According to r2SCAN+rVV10, Mg2P2Se6 (space group R-3) has an average Bader volume per Mg atom of 6.1 Å3, an average Bader volume per P atom of 14.8 Å3 and an average Bader volume per Se atom of 32.8 Å3.

According to r2SCAN+U, Ta$_{2}$NiTe$_{2}$O$_{10}$ (space group P-1, No. 2) has an average Bader volume per Ni atom of 9.2 Å3, an average Bader volume per Ta atom of 9.3 Å3, an average Bader volume per Te atom of 16.2 Å3 and an average Bader volume per O atom of 12.9 Å3.

At the r2SCAN level, BiMg$_{14}$Sb (space group P-6m2, No. 187) shows an average Bader volume per Mg atom of 13.5 Å3, an average Bader volume per Bi atom of 53.2 Å3 and an average Bader volume per Sb atom of 52.1 Å3.

According to r2SCAN, Zr2PtGa (space group P21/m) has an average Bader volume per Zr atom of 15.0 Å3, an average Bader volume per Pt atom of 26.9 Å3 and an average Bader volume per Ga atom of 20.6 Å3.

According to r2SCAN, PtGe$_{2}$ (space group Pnnm, No. 58) has an average Bader volume per Pt atom of 20.3 Å3 and an average Bader volume per Ge atom of 16.4 Å3.

At the r2SCAN+U level, Sr3Ti2NbO9 (space group P-3m1) shows an average Bader volume per Sr atom of 15.9 Å3, an average Bader volume per Ti atom of 6.9 Å3, an average Bader volume per Nb atom of 8.9 Å3 and an average Bader volume per O atom of 12.8 Å3.

At the r2SCAN level, Tl$_{2}$Zn(H$_{2}$P$_{2}$O$_{7}$)$_{2}$·2H$_{2}$O (space group P-1, No. 2) shows an average Bader volume per Tl atom of 30.9 Å3, an average Bader volume per Zn atom of 8.7 Å3, an average Bader volume per H atom of 1.5 Å3, an average Bader volume per P atom of 2.9 Å3 and an average Bader volume per O atom of 16.8 Å3.

At the r2SCAN level, Ag$_{3}$Ca$_{2}$F$_{7}$ (space group Cmc2$_{1}$, No. 36) shows an average Bader volume per Ag atom of 19.3 Å3, an average Bader volume per Ca atom of 11.6 Å3 and an average Bader volume per F atom of 14.5 Å3.

At the r2SCAN+U level, IrMn$_{2}$Sr$_{3}$O$_{9}$ (space group P-3m1, No. 164) shows an average Bader volume per Sr atom of 15.6 Å3, an average Bader volume per Mn atom of 7.2 Å3, an average Bader volume per Ir atom of 10.3 Å3 and an average Bader volume per O atom of 12.0 Å3.

According to r2SCAN, Y2MgIr3Ga4 (space group P-4m2) has an average Bader volume per Y atom of 15.4 Å3, an average Bader volume per Mg atom of 5.7 Å3, an average Bader volume per Ir atom of 26.7 Å3 and an average Bader volume per Ga atom of 16.5 Å3.

According to r2SCAN, W2RuB2 (space group Pnnm) has an average Bader volume per W atom of 12.7 Å3, an average Bader volume per Ru atom of 14.6 Å3 and an average Bader volume per B atom of 7.7 Å3.

At the r2SCAN level, Mg5Zn6 (space group Cmmm) shows an average Bader volume per Mg atom of 7.0 Å3 and an average Bader volume per Zn atom of 26.1 Å3.